Calculated properties

Q: What does r2SCAN+rVV10 give for the reaction O-H* + Si2Cl6 → O-Si(SiCl3)Cl2* + HCl (first ligand exchange; SiCl3 = trichlorosilyl) on bixbyite Y2O3(111) ALD starting surface with 3.1 bridging hydroxyls (OH) per nm² (1.94 nm² supercell) (remark: not checked against measurements; other bonds change too)?
A: The net reaction energy including product desorption, from separated reactants to separated products is -2.11 eV, the product-complex energy relative to the separated reactants (products adsorbed, not yet desorbed) is -2.48 eV and the ΔE_des of the gaseous product is 0.37 eV.

Q: What does DD-PBE0 on HSE06 geometries give for the point defect Fe_Si in 3C-silicon carbide (space group F-43m) (3C polytype, charge +1, spin 1/2, about D2d symmetry, nucleus: Fe with 4 C at 1.89 to 1.90 Å, part of the defect and with the most spin) (remark: the ground state is unsure; may be spin-contaminated)?
A: The net unpaired spin inside the atomic Voronoi polyhedron is 1.339 electrons.